Computed values

We ran B3LYP-D4/C-PCM on the first intermediate in the aqueous cleavage of the Ge-Ge bond of Ge(OGeH3)3-GeH3 (a cluster model of germanium under its native oxide) by HF2⁻ (3 further explicit waters, etchant at 1 mol/L, associative path; at this point: adduct) and found that its Ge–Ge(leaving group) distance is 2.430 angstrom, its d(Ge–F) of the new bond is 1.991 angstrom and its angle θ between the newly formed bond and the bond to the leaving group (LG) is 92 deg.
When the intermediate in the aqueous cleavage of the Ge-Ge bond of Ge(GeH3)2(OH)-GeH3 (a cluster model of germanium) by OH⁻ with N(CH3)4⁺ (3 further explicit waters, etchant at 1 mol/L, its parts already together, direct path with no adduct; at this point: with the bond broken and a new group on the center) is calculated with B3LYP-D4/C-PCM, the Ge–Ge(leaving group) distance is 4.367 angstrom.
When the first transition state in the aqueous cleavage of the Ge-Ge bond of GeH-Ge at a corner of a ten-atom cage cut from germanium and capped with H, as on a (111) face (a cluster model of germanium) by HF (3 further explicit waters, etchant at 1 mol/L, dissociative path; at this point: Ge-Ge breaks and H transfer) is calculated with B3LYP-D4/C-PCM, the Ge–Ge(leaving group) distance is 2.724 angstrom and the magnitude of the imaginary frequency ν‡ is 1058 1/cm.
We ran B3LYP-D4/C-PCM on the first intermediate in the aqueous cleavage of the Ge-Ge bond of Ge(GeH3)2F-GeH3 (a cluster model of germanium) by OH⁻ (3 further explicit waters, etchant at 1 mol/L, associative path; at this point: adduct) and found that its Ge–Ge(leaving group) distance is 2.437 angstrom, its d(Ge–O) of the new bond is 1.968 angstrom and its angle θ between the newly formed bond and the bond to the leaving group (LG) is 99 deg.
We ran B3LYP-D4/C-PCM on the second transition state in the aqueous cleavage of the Ge-Ge bond of GeH2(OH)-GeH3 (a cluster model of germanium) by OH⁻ with N(CH3)4⁺ (3 further explicit waters, etchant at 1 mol/L, its parts already together, associative path; at this point: Ge-Ge breaks) and found that its Ge–Ge(leaving group) distance is 3.276 angstrom and its magnitude of the imaginary frequency ν‡ is 56 1/cm.